DFT results

Q: What does r²SCAN give for MnCuAsS4 in Imma (300 K)?
A: The third- to second-order force ratio F3/F2 in percent at classical thermal displacements is 19, the four-phonon scattering as a percentage of all scattering of heat-carrying phonons is 9 and the wave-like tunneling share of κL in percent is 11.